Computed values

We ran rev-vdW-DF2 on SOCl₂ adsorbed on Ru(0001)-(2×2)-O with 0.25 ML O in hcp hollows (intact molecule, surface coverage 0.99 nm^-2) (remark: at best metastable, as a reacted form is lower in r2SCAN+rVV10) and found that its min. d(O–Ru), adsorbate O to surface Ru is 2.21 Å.